Calculated properties

| formula | space group | case | method | remark | result |
|---|---|---|---|---|---|
| F2OSn2 | C2/m | -1.5% strain applied along the [001] axis | rev-vdW-DF2 | - | energy relative to the unstrained cell 0.445 meV/atom; uniaxial stress, positive in tension -0.477 GPa |
| CSi5 | P-6m2 | +1% biaxial strain in the (0001) plane | Tersoff (force field) | - | energy relative to the unstrained cell 2.357 meV/atom; mean in-plane stress, positive in tension 2.286 GPa |
| AlAs3GaIn2Sb | Pmm2 | -2% strain applied along the [010] axis | PET-OMAD-S (machine-learned potential) | - | energy relative to the unstrained cell 2.420 meV/atom; uniaxial stress, positive in tension -1.450 GPa |
| platinum disulfide | P-3m1 | (0001) in-plane biaxial strain of +2%, no out-of-plane cell relaxation | DFT (LDA) | - | energy relative to the unstrained cell 13.17 meV/atom; mean in-plane stress, positive in tension 6.182 GPa |
| ordered Al0.5Ga1.5O3 | R3 | (0001) in-plane biaxial strain of +3% | PET-OMat-S (machine-learned potential) | - | energy relative to the unstrained cell 23.17 meV/atom; mean in-plane stress, positive in tension 12.27 GPa |
| ordered Ge0.5Si2.5N4 | I-4 | (100) in-plane biaxial strain of +2.25%, no out-of-plane cell relaxation | DFT-PBE | - | energy relative to the unstrained cell 16.09 meV/atom; mean in-plane stress, positive in tension 11.19 GPa |
| CaF2 | Fm-3m | +2.25% shear strain between [001] and [110] | SevenNet-l3i5 (machine-learned potential) | - | energy relative to the unstrained cell 0.624 meV/atom; shear stress 0.634 GPa |
| RbKS3 | Cmc21 | +3% uniaxial strain along [001] | PET-OMat-S (machine-learned potential) | - | energy relative to the unstrained cell 0.994 meV/atom; uniaxial stress, positive in tension 0.332 GPa |
| Al2NP | P3m1 | +2.25% shear strain between [0001] and [1-100] | DFT-PBEsol | - | energy relative to the unstrained cell 1.115 meV/atom; shear stress 1.057 GPa |
| AlIn5N6 | Cm | +0.75% strain applied along the [100] axis | DFT-PBEsol | - | energy relative to the unstrained cell 0.381 meV/atom; uniaxial stress, positive in tension 1.230 GPa |
| As3GaIn2 | P3m1 | (0001) in-plane biaxial strain of +1.5% | DFT-PBEsol | - | energy relative to the unstrained cell 4.299 meV/atom; mean in-plane stress, positive in tension 1.681 GPa |
| A-lanthanum oxide | - | (11-20) in-plane biaxial strain of -1.5% | MACE-MPA-0 (machine-learned potential) | - | energy relative to the unstrained cell 3.141 meV/atom; mean in-plane stress, positive in tension -2.052 GPa |
| manganese telluride | Fm-3m | (111) in-plane biaxial strain of +1.5% | DFT-PBE | not the ground state; doubtful: it includes the strain energy of another functional's geometry | energy relative to the unstrained cell -5.884 meV/atom |
| Zn6WTeN8 | Pm | -1.2% uniaxial strain along [001] | SevenNet-l3i5 (machine-learned potential) | - | energy relative to the unstrained cell 0.858 meV/atom; uniaxial stress, positive in tension -1.774 GPa |
| zinc blende boron arsenide | - | (001) in-plane biaxial strain of -0.5% | DFT-PBE | - | energy relative to the unstrained cell 0.682 meV/atom; mean in-plane stress, positive in tension -1.527 GPa |
| ordered Sn0.5Ge0.5 | P6_3mc | -1.6% strain applied along the [11-20] axis | DFT-PBE | - | energy relative to the unstrained cell 1.815 meV/atom; uniaxial stress, positive in tension -1.208 GPa |
| CGeSiSn | Pmn2_1 | -1.5% strain applied along the [100] axis | SevenNet-l3i5 (machine-learned potential) | - | energy relative to the unstrained cell 1.802 meV/atom; uniaxial stress, positive in tension -2.237 GPa |
| Hf3Nb2O10 | I4/mmm | (001) in-plane biaxial strain of +2.4%, no out-of-plane cell relaxation | PET-MAD-S 1.6 (machine-learned potential) | - | energy relative to the unstrained cell 24.91 meV/atom; mean in-plane stress, positive in tension 15.18 GPa |
| MgO2Sn | P2_1/m | (001) in-plane biaxial strain of -1.5% | DFT-PBEsol | - | energy relative to the unstrained cell 1.604 meV/atom; mean in-plane stress, positive in tension -0.913 GPa |
| MoSeTe | - | isolated sheet, uniaxial strain of -3% parallel to the shortest primitive vector | DFT-PBE | - | energy relative to the unstrained cell 9.939 meV/atom; uniaxial stress, positive in tension -3.144 N/m |
| WMoO6 | P4mm | +2% biaxial strain in the (001) plane, other dimensions held | PET-OMAD-S (machine-learned potential) | - | energy relative to the unstrained cell 16.23 meV/atom; mean in-plane stress, positive in tension 9.036 GPa |
| Ba2O5Sb2 | P2_1/c | (001) in-plane biaxial strain of +2%, no out-of-plane cell relaxation | DFT-PBE | - | energy relative to the unstrained cell 5.927 meV/atom; mean in-plane stress, positive in tension 2.670 GPa |
| Hf2N4TiZr | Cmmm | sheared by +5.4% between the [001] and [010] axes | PET-OMAD-S (machine-learned potential) | - | energy relative to the unstrained cell 10.64 meV/atom; shear stress 5.675 GPa |
| Al2BiLuO6 | R3 | (0001) in-plane biaxial strain of -1.2% | SevenNet-0 (machine-learned potential) | - | energy relative to the unstrained cell 4.136 meV/atom; mean in-plane stress, positive in tension -5.101 GPa |
| rutile titanium dioxide | P4_2/mnm | +3% strain along the [001] axis, no transverse cell relaxation | DFT-PBEsol | - | energy relative to the unstrained cell 13.16 meV/atom; uniaxial stress, positive in tension 13.58 GPa |
| yttrium orthoaluminate | R-3c | (0001) in-plane biaxial strain of -1.5% | PET-OMat-S (machine-learned potential) | - | energy relative to the unstrained cell 7.063 meV/atom; mean in-plane stress, positive in tension -7.434 GPa |
| AsGaInSb | Pmm2 | (010) in-plane biaxial strain of +1.5%, no out-of-plane cell relaxation | PET-OMat-S (machine-learned potential) | - | energy relative to the unstrained cell 4.336 meV/atom; mean in-plane stress, positive in tension 1.514 GPa |
| strontium aluminum tantalate | P4/mmm | (001) in-plane biaxial strain of +1.5% | DFT-r2SCAN | - | energy relative to the unstrained cell 6.434 meV/atom; mean in-plane stress, positive in tension 5.756 GPa |
| manganese pyrophosphate | P2_1/c | (001) in-plane biaxial strain of +1.6% | MACE-MPA-0 (machine-learned potential) | not the ground state | energy relative to the unstrained cell 2.638 meV/atom; mean in-plane stress, positive in tension 2.147 GPa |
| wurtzite cadmium selenide | P6_3mc | (0001) in-plane biaxial strain of +1.6% | DFT (LDA) | - | energy relative to the unstrained cell 3.652 meV/atom; mean in-plane stress, positive in tension 1.428 GPa |
| Zn2SeTe | P3m1 | +2% biaxial strain in the (0001) plane | PET-OMat-S+D3(BJ) (machine-learned potential) | - | energy relative to the unstrained cell 7.061 meV/atom; mean in-plane stress, positive in tension 2.135 GPa |
| Co2O4PdPt | C2/m | (100) in-plane biaxial strain of +1.5% | DFT-PBEsol | doubtful | energy relative to the unstrained cell 5.301 meV/atom |